Ni1 Si1, film with its surfaces parallel to the (001) planes, thickness ~8 Å, Al replacing the outermost Si atoms by PBEsol -> work function 4.08 eV
(001)-oriented Cr1 Mo1 Si2 surface (P21, No. 4), 14.1 Å thick film by PBEsol -> work function 4.09 eV
(110)-oriented Fe1 Sb2 surface (Pnnm, No. 58), 8.6 Å thick film by PBE (remark: doubtful) -> work function 4.29 eV
hexagonal diamond Sn (P63/mmc), (0001) surface, 7.7 Å film, hydrogen-capped by LDA -> work function 4.80 eV
(10-10)-oriented C3 Hf2 Ti1 surface (P-3m1, No. 164), 5.5 Å thick film by PBEsol -> work function 3.79 eV
(111)-oriented Ag surface (Fm-3m, No. 225), 7.2 Å thick film by LDA -> work function 4.86 eV; vs experiment: work function 4.5 eV (single crystal, (111) face, 298 K, UPS secondary electron cutoff)
(10-10)-oriented Nb1 W2 surface (P-3m1, No. 164), 7.8 Å thick film by PBEsol -> work function 4.35 eV
CuO (P42/mmc), (101) surface, 10.1 Å film by PBE -> work function 4.97 eV; vs experiment: CuO (C2/c): work function 5.34 eV (photoelectric threshold of semiconductor, surface possibly not fully clean)
(10-10)-oriented Rh1 Ru2 surface (P-3m1, No. 164), 11.7 Å thick film by LDA -> work function 4.74 eV
(11-20)-oriented C2 Si1 Ta1 surface (P63mc, No. 186), 8.0 Å thick film by PBEsol -> work function 4.02 eV
(100)-oriented Co5 Ru1 surface (C2/m, No. 12), 6.1 Å thick film by PBEsol -> work function 5.16 eV
Ni2SSe (P4mm), sheet, 2 layers by rev-vdW-DF2 (remark: doubtful) -> work function 4.75 eV
(010)-oriented Au1 Pd1 Sn8 surface (C222, No. 21), 11.6 Å thick film by PBE -> work function 4.13 eV
(001)-oriented Co1 Pd1 surface (Fd-3m, No. 227), 7.5 Å thick film by PW91 -> work function 4.57 eV
Co1 Si2, film with its surfaces parallel to the (110) planes, thickness ≈ 9 Å by optB88-vdW -> work function 5.07 eV
Si1 Ti1, film with its surfaces parallel to the (100) planes, thickness ~10 Å, Al replacing the outermost Si atoms by vdW-DF2 -> work function 3.18 eV